Computed values

We ran r2SCAN with HSE06 band edges on an Au-on-Ba antisite defect (AuBa) in tetragonal Au₂BaO₄ (space group I4₁/a) (assuming phase equilibrium with the bulk decomposition products) (remark: further charges may be stable) and found that its formation energy with Fermi level in mid gap is 3.81 eV. When Pb on a lattice site (PbGe) in germanium-I (in the growth environment that most promotes this defect) is calculated with r2SCAN with HSE06 band edges, the formation energy with Fermi level in mid gap is 0.93 eV. When an interstitial Li atom (Liᵢ) in cubic magnesium stannide (in the growth environment that most promotes this defect) is calculated with r2SCAN with HSE06 band edges, the formation energy with Fermi level in mid gap is 0.13 eV. We ran r2SCAN+rVV10 with HSE06 band edges on interstitial H in BiIn2GaS6 (space group P21/m) (in the growth that favours it most) and found that its formation energy with Fermi level in mid gap is 0.96 eV.